otherwise H-passivated (110) surface of Si, band of the Si-H stretch of SiH bonded to three Si (3 modes per cell) at the reacting site after the step SiH2Cl2(g) → SiHCl2* + H* (at two bonded surface atoms (bare Si and bare Si)), lateral cell size 1.3 nm² by r²SCAN+rVV10 (remark: not checked against measurements; this method's intensities are noisy on Si and Ge, and weak ones by twofold or more; the product may have lower forms) => absolute IR intensity A per cell (E-field perpendicular to the surface) 18 km/mol
hydroxylated m-HfO2(-111) surface (OH coverage: 2.3 nm⁻² terminal, 2.3 nm⁻² bridging), band of the N-H stretch of NH bonded to C and Hf (one mode per cell) at the reacting site after the step OH* + aniline → NHPh* + H2O, lateral cell size 1.3 nm² by DFT-PBEsol (remark: not checked against measurements; the product may have lower forms) => absolute IR intensity A per cell (E-field perpendicular to the surface) 0.2 km/mol
bare AlN(10-10), band of the antisymmetric C-H stretch of CH3 bonded to N (4 modes per cell) at the reacting site after the step SiMe3(NMe2) → SiMe3* + NMe2*, lateral cell size 0.9 nm² by r²SCAN+rVV10 (remark: not checked against measurements; the product may have lower forms) => absolute IR intensity A per cell (E-field perpendicular to the surface) 94 km/mol
β-Si3N4(0001) with 6.0 F and 6.0 NH per nm², band of the antisymmetric Si-N stretch of NH bonded to two Si (mixed with the bend of NH bonded to two Si; motion of the slab's own bonds; 9 modes per cell), lateral cell size 1.5 nm² by r²SCAN+rVV10 (remark: not checked against measurements) => absolute IR intensity A per cell (E-field perpendicular to the surface) 25 km/mol
H-covered In0.5Ga0.5P(001)-2×2, band of the P-P stretch of PH2 bonded to P (mixed with the motion of the slab's own bonds; one mode per cell) at the reacting site after the step PH3(g) + H* → PH2* + H2(g) (at a surface P atom; with one H on each dimer), lateral cell size 1.3 nm² by DFT-PBEsol (remark: not checked against measurements; the product may have lower forms) => absolute IR intensity A per cell (E-field perpendicular to the surface) 0.0 km/mol
NH2/OH/NH-terminated amorphous Si2N2O (1.7, 3.4 and 3.4 groups/nm², respectively), band of the symmetric N-H stretch of NH2 bonded to Si (2 modes per cell), lateral cell size 1.2 nm² by r²SCAN+rVV10 (remark: not checked against measurements; one small patch, and a learned potential made the glass) => absolute IR intensity A per cell (E-field perpendicular to the surface) 16 km/mol
otherwise H-passivated (110) surface of Ge, band of the As-H stretch of AsH2 bonded to Ge (2 modes per cell) at the reacting site after the step AsH3(g) → AsH2* + H* (at two bonded surface atoms (bare Ge and bare Ge)), lateral cell size 1.4 nm² by r²SCAN+rVV10 (remark: not checked against measurements; this method's intensities are noisy on Si and Ge, and weak ones by twofold or more; the product may have lower forms) => absolute IR intensity A per cell (E-field perpendicular to the surface) 2.2 km/mol
α-cristobalite SiO2(101) surface with 4.9 single silanol groups per nm², band of the skeletal bend at CH bonded to two C and Hf (the lower in wavenumber of 2 such; 2 modes per cell) at the reacting site after the step O-H* + HfCp(NMe2)3 → O-Hf(C5H5)(NMe2)2* + HNMe2, lateral cell size 1.6 nm² by rev-vdW-DF2 (remark: not checked against measurements; the product may have lower forms) => absolute IR intensity A per cell (E-field perpendicular to the surface) 0.3 km/mol
hydrogen-terminated diamond (111) surface with one H on each surface C, band of the C-H stretch of CH bonded to three C (3 modes per cell) at the reacting site after the step C-H* + SiMe3(NMe2) → C-SiMe3* + HNMe2, lateral cell size 0.9 nm² by rev-vdW-DF2 (remark: not checked against measurements; the product may have lower forms) => absolute IR intensity A per cell (E-field perpendicular to the surface) 0.0 km/mol
4H-SiC(0001):H (1 H per top Si), band of the antisymmetric Mo-O stretch of O bonded to Mo (one mode per cell) at the reacting site after the step Si-H* + MoO2Cl2 → Si-MoO2Cl* + HCl, lateral cell size 1.0 nm² by r²SCAN+rVV10 (remark: not checked against measurements; the product may have lower forms) => absolute IR intensity A per cell (E-field perpendicular to the surface) 0.0 km/mol
hydroxylated α-Al2O3(1-102) slab bearing 4.1 terminal and 4.1 bridged OH per square nanometer of surface, band of the bend of OH bonded to Al (5 modes per cell), lateral cell size 1.2 nm² by DFT-PBEsol (remark: not checked against measurements; rough, from few k-points) => sum of the two in-plane components of the infrared intensity per cell 760 km/mol
clean Si0.25Ge0.75(001)-2×1, band of the antisymmetric Si-H stretch of SiH2 bonded to two Si (one mode per cell) at the reacting site after the step Si2H6(g) → Si2H5* + H* (at the two atoms of one dimer (bare Si and bare Si)), lateral cell size 2.5 nm² by r²SCAN+rVV10 (remark: not checked against measurements; this method's intensities are noisy on Si and Ge, and weak ones by twofold or more; the product may have lower forms) => absolute IR intensity A per cell (E-field perpendicular to the surface) 0.2 km/mol
clean Cu(111), band of the in-plane vibration of H bonded to three Cu (the higher in wavenumber of 2 such; one mode per cell) at the reacting site after the step aniline → NHPh* + H* (aniline dissociates at a bond to H), lateral cell size 0.9 nm² by r²SCAN+rVV10 (remark: not checked against measurements; the product may have lower forms) => absolute IR intensity A per cell (E-field perpendicular to the surface) 0.6 km/mol
fluorinated β-Ga2O3(010), with 2.9 terminal F and 8.7 bridging F per nm², band of the antisymmetric Ga-F stretch of F bonded to two Ga (mixed with the skeletal bend at Ga bonded to two F and three O; 4 modes per cell), lateral cell size 1.4 nm² by DFT-PBEsol (remark: not checked against measurements; rough, from few k-points) => sum of the two in-plane components of the infrared intensity per cell 420 km/mol